{"formula": "BaMgAg", "sg": "Pnma", "case": "Li at the Mg position (Li_Mg), site fraction 1/8", "xc": "r²SCAN", "remark": "doubtful: the result may have an error that comes from the set-up or the analysis", "average bond length at the dopant site (4 nearest neighbors) [Å]": 3.025}